{"formula": "monoclinic FeGaSc", "sg": "C2/m, monoclinic", "xc": "r²SCAN", "magnetisation [T]": 0.42, "spin polarisation at Fermi level [%]": 3}
{"formula": "orthorhombic Nb3O12Ta2", "sg": "Pbcn, orthorhombic", "xc": "r²SCAN", "magnetisation [T]": 0.029, "spin polarisation at Fermi level [%]": 47}
{"formula": "tetragonal Ba3Cu", "sg": "P4/mmm, tetragonal", "xc": "r²SCAN", "magnetisation [T]": 0.004, "spin polarisation at Fermi level [%]": 2}
{"formula": "trigonal Ba3Fe2GaO9", "sg": "P-3m1, trigonal", "xc": "r2SCAN+U", "magnetisation [T]": 0.44, "spin polarisation at Fermi level [%]": 40}
{"formula": "monoclinic O12Se3Yb2", "sg": "P2_1/c, monoclinic", "xc": "r²SCAN", "magnetisation [T]": 0.082}
{"formula": "triclinic Cu2Pd13", "sg": "P-1, triclinic", "xc": "r²SCAN", "magnetisation [T]": 0.23, "spin polarisation at Fermi level [%]": -63}
{"formula": "Ti12Sn3Sb", "sg": "Pmmm", "xc": "r²SCAN", "magnetisation [T]": 0.54, "spin polarisation at Fermi level [%]": -29}
{"formula": "cubic CoNi5Se8", "sg": "F-43m, cubic", "xc": "r²SCAN", "magnetisation [T]": 0.011, "spin polarisation at Fermi level [%]": -54}
{"formula": "tetragonal Fe5IrPt2", "sg": "I4/mmm, tetragonal", "xc": "r²SCAN", "magnetisation [T]": 1.86, "spin polarisation at Fermi level [%]": -70}
{"formula": "monoclinic GeNa4P4Yb2", "sg": "Cc, monoclinic", "xc": "r²SCAN", "magnetisation [T]": 0.006, "spin polarisation at Fermi level [%]": -79}
{"formula": "K2TlPuBr6", "sg": "P21/c", "xc": "r2SCAN+U", "magnetisation [T]": 0.16}
{"formula": "monoclinic Na5O6Po", "sg": "C2/m, monoclinic", "xc": "r²SCAN", "magnetisation [T]": 0.075, "spin polarisation at Fermi level [%]": -99}
{"formula": "triclinic F6HTc", "sg": "P-1, triclinic", "xc": "r2SCAN+rVV10", "magnetisation [T]": 0.25}
{"formula": "cubic Cr4CuFeS4Se4", "sg": "F-43m, cubic", "xc": "r²SCAN", "magnetisation [T]": 0.31}
{"formula": "orthorhombic FeNi2P", "sg": "Pnma, orthorhombic", "xc": "r²SCAN", "magnetisation [T]": 0.81, "spin polarisation at Fermi level [%]": -7}
{"formula": "Mg2(O2)F5", "sg": "Cmmm", "xc": "r²SCAN", "magnetisation [T]": 0.12}
{"formula": "cubic Al2Ca3Pt6", "sg": "Im-3m, cubic", "xc": "r²SCAN", "magnetisation [T]": 0.017, "spin polarisation at Fermi level [%]": 1}
{"formula": "tetragonal Mn4Pt15Ti", "sg": "P4/mmm, tetragonal", "xc": "r²SCAN", "magnetisation [T]": 0.72, "spin polarisation at Fermi level [%]": 21}
{"formula": "KNiFe2Br8", "sg": "P1", "xc": "r2SCAN+U+rVV10", "magnetisation [T]": 0.23}
{"formula": "Ni4PtZn3", "sg": "Pmma", "xc": "r²SCAN", "magnetisation [T]": 0.060, "spin polarisation at Fermi level [%]": -25}
{"formula": "La5ZnSn2", "sg": "I4/mcm", "xc": "r²SCAN", "magnetisation [T]": 0.048, "spin polarisation at Fermi level [%]": 17}
{"formula": "Ni6PtSb", "sg": "P-6m2", "xc": "r²SCAN", "magnetisation [T]": 0.38, "spin polarisation at Fermi level [%]": -66}
{"formula": "cubic Br12Cs4LiMn3", "sg": "Im-3m, cubic", "xc": "r2SCAN+U+rVV10", "magnetisation [T]": 0.27, "spin polarisation at Fermi level [%]": 100}
{"formula": "triclinic Li7Nb12O24", "sg": "P-1, triclinic", "xc": "r²SCAN", "magnetisation [T]": 0.057, "spin polarisation at Fermi level [%]": -27}
{"formula": "monoclinic Fe5Si", "sg": "C2/m, monoclinic", "xc": "r²SCAN", "magnetisation [T]": 2.09, "spin polarisation at Fermi level [%]": -20}
{"formula": "triclinic PuRbS4Si", "sg": "P-1, triclinic", "xc": "r2SCAN+rVV10", "magnetisation [T]": 0.32}
{"formula": "VCoRh2", "sg": "P4/mmm", "xc": "r²SCAN", "magnetisation [T]": 0.36, "spin polarisation at Fermi level [%]": -67}
{"formula": "cubic Cu3F12Li4Pb", "sg": "Im-3, cubic", "xc": "r²SCAN", "magnetisation [T]": 0.17}
{"formula": "Ba3Sr3AuIn2", "sg": "P-62m", "xc": "r²SCAN", "magnetisation [T]": 0.058, "spin polarisation at Fermi level [%]": -22}
{"formula": "tetragonal CH3EuO7S", "sg": "P4_1, tetragonal", "xc": "r2SCAN+rVV10", "magnetisation [T]": 0.51}
{"formula": "tetragonal Au4Mg3Mn", "sg": "P4/mmm, tetragonal", "xc": "r²SCAN", "magnetisation [T]": 0.37, "spin polarisation at Fermi level [%]": -12}
{"formula": "tetragonal Ba2Ca4Rh", "sg": "I4/mmm, tetragonal", "xc": "r²SCAN", "magnetisation [T]": 0.037, "spin polarisation at Fermi level [%]": -25}